spinel Mg2SiO4, Pt_Mg, site fraction 1/16
functional: MS1
remark: doubtful: it includes the strain energy of another functional's geometry
substitution energy: 7.96 eV

Sn4S4Se3Te (space group Cm, monoclinic), Ga_Sn (site 3 of 3), site fraction 1/8
functional: MS0
remark: doubtful: it includes the strain energy of another functional's geometry
substitution energy: 0.53 eV

PtAgCu2 (space group I4/mmm, tetragonal), Au_Cu, site fraction 1/16
functional: PET-OMat-S (machine-learned potential)
substitution energy: 0.26 eV

V9Te8 (space group P1, triclinic), Mo_V (site 1 of 9), site fraction 1/18
functional: r2SCAN+D3(BJ)-ATM
remark: doubtful: it includes the strain energy of another functional's geometry
substitution energy: 0.53 eV